First-principles data

We ran r2SCAN+D3(BJ)-ATM on the (010) face of potassium platinum antimonide K2PtSb2 [Cmcm, No. 63] (14.5 Å thick film) and found that its ionization potential is 2.36 eV.
When the (11-20) Cd4HgS4Se surface [R3m, No. 160] (4.2 Å thick film) is calculated with r2SCAN+D3(BJ), the ionization potential is 6.02 eV.
We ran SCAN+rVV10 on the (100) In2GaP2Sb surface [I-4m2, No. 119] (10.5 Å thick film) and found that its ionization potential is 4.67 eV.
When a sheet of BiSe2 [C2/m] (1 layer) is calculated with HSE06+D3, the ionization potential is 5.87 eV.
We ran r2SCAN+D3(BJ) on the (001) face of calcium vanadium nitride Ca3VN3 [Cmcm, No. 63] (7.5 Å thick film) and found that its ionization potential is 2.99 eV.
We ran DFT (r2SCAN) on the (001) face of niobium tin selenide Nb4SnSe8 [F-43m, No. 216] (10.5 Å thick film) and found that its ionization potential is 4.83 eV.
We ran optPBE-vdW on the (100) surface of In4GaP5 [I-4] (18.3 Å film) and found that its ionization potential is 4.73 eV.
When a nanosheet of H2Cd2O3 [P-3m1, No. 164] (N = 2 layers) is calculated with DFT (LDA), the ionization potential is 4.00 eV.